Calculated properties

orthorhombic perovskite PZO (#55), Mo-for-Zr substitution / DFT (r2SCAN) (remark: this charge state isn't settled) / Bader charge of the Mo atom (defect charge -4): 1.74 e
ordered In<sub>0.5</sub>Al<sub>0.5</sub>P (#115), Mo-for-Al substitution / DFT (r2SCAN) (remark: this charge state isn't settled) / Bader charge of the Mo atom (defect charge 0): 0.96 e
quartz-type germania, Mo in an interstitial position / DFT (r2SCAN) / Bader charge of the Mo atom (defect charge +1): 2.52 e